{"compound": "α-quartz silicon(IV) oxide", "system": "nitrogen at the oxygen position (NO), total magnetic moment 2 μB for q = +1 and 1 μB for q = 0", "method": "DD-r2SCAN + one-dimensional multiphonon theory with HSE06 coupling", "remark": "such values missed their lab check badly, and real capture can be far faster", "direct multiphonon capture cross-section at 300 K (hole capture at charge 0) [cm²]": 1.9e-18}